## BAs (F-43m), in tension along [211], other stresses relaxed
DFT (PBEsol) results
tensile Cauchy stress σ at a strain of 1%: 3.02 GPa
tensile Cauchy stress σ at a strain of 2.5%: 7.32 GPa
tensile Cauchy stress σ at a strain of 5%: 13.8 GPa
tensile Cauchy stress σ at a strain of 7.5%: 19.5 GPa
tensile Cauchy stress σ at a strain of 10%: 24.2 GPa
tensile Cauchy stress σ at a strain of 12.5%: 27.8 GPa

## CH₂N* → HCN* + H* on the Sc/Si-terminated ScSi(010) surface (lattice constants c < a < b)
harmonic transition-state theory on RPBE//rev-vdW-DF2 results
log10 of the forward rate constant in s⁻¹ at 200 °C: 4.9
log10 of the forward rate constant in s⁻¹ at 300 °C: 6.3
log10 of the forward rate constant in s⁻¹ at 400 °C: 7.2
base-10 logarithm of the per-site reverse rate constant in s⁻¹ at 300 °C and unit coverages: 6.8